First-principles data

| Compound | Space group | System | Method | Remark | Result |
|---|---|---|---|---|---|
| InSc2AlO6 | R3 | - | MACE-MPA-0 (machine-learned potential) | - | V/N 11.4 A^3/atom |
| HfSSe | - | sheet, two layers, parallel, S over Hf | GGA-PBEsol | doubtful | ionization potential 5.71 eV |
| GST124 (GeSb2Te4) | - | two-dimensional crystal | MACE-MPA-0 (machine-learned potential) | doubtful: it includes the strain energy of another functional's geometry | enthalpy of formation -0.13 eV/atom |
| ordered GaSb0.25As0.75 | P3m1, No. 156 | - | MS2 | doubtful: it includes the strain energy of another functional's geometry | enthalpy of formation -0.25 eV/atom |
| Bi2SeTe2 | - | sheet | MS2 | doubtful: it includes the strain energy of another functional's geometry | enthalpy of formation -0.22 eV/atom |
| Heusler Co2MnTi | Fm-3m | - | GGA-PBE | - | calculated band-gap energy 0.00 eV |
| mäkinenite (nickel selenide) | - | - | r2SCAN meta-GGA | - | density of states within about 0.4 eV of the Fermi energy 0.535 states/eV per atom |
| SnO2 | - | sheet, two layers, parallel, O over O | PBE+D3(BJ) | - | interlayer binding energy Eb of the two sheets 0.193 J m⁻² |
| WSTe | - | sheet, two layers, turned 180°, S over a hollow | HSE06 hybrid DFT | - | calculated minimum direct band gap 0.821 eV |
| Mg3O2S | P-3m1, No. 164 | - | GGA-PBEsol | - | a 3.216 Å; c lattice constant 7.951 Å; ρ_calc 3.193 g/cc; average nearest-neighbor distance ⟨dNN⟩ 2.245 Å; mean S–neighbor distance (6 nearest neighbors) 2.451 Å |
| MoSSe | - | sheet, two layers, turned 180°, S over Se | rev-vdW-DF2 | doubtful | ionization potential 4.82 eV |
| AgAlCuPt | P4/mmm, No. 123 | superlattice with a 1 + 1 repeat | PET-OMAD-S (machine-learned potential) | - | V/N 14.2 A^3/atom |
| vanadium ditelluride (VTe2) | - | two-dimensional crystal, 2L, parallel, top-layer Te over bottom-layer V | LDA (VWN) | - | net spin moment 0.04 μ_B/atom |
| ordered Mo0.5W0.5S0.5Se1.5 | P3m1, No. 156 | superlattice with a 2 + 2 repeat | DFT-LDA | - | calculated band-gap energy 0.68 eV |
| Co2FeNi | P4/mmm, No. 123 | - | DFT-LDA | - | calculated band-gap energy 0.00 eV |
| Ge2SSe | Pmc21 | - | rVV10 | - | ρ_calc 4.489 g/cc; average nearest-neighbor distance ⟨dNN⟩ 2.513 Å; a 3.832 Å; b 4.485 Å; c lattice constant 11.03 Å; mean Se–neighbor distance (3 nearest neighbors) 2.619 Å |